Simulation summary

## Ge, substitutional cobalt impurity, at the measured lattice, charge -1, spin 1, about C3v symmetry, nucleus: Co with 4 Ge at 2.36 to 2.39 Å, part of the defect and with the most spin
DD-PBE0 on HSE06 geometries results
remark: transition-metal guests' couplings missed their lab check; a mean over unlike nuclei or directions; sensitive to the k-mesh; the orbital term is left out, and may be large
isotropic hyperfine coupling constant of ⁵⁹Co: -50.8 MHz
b(⁵⁹Co) (defined by A∥ = a + 2b): -26.7 MHz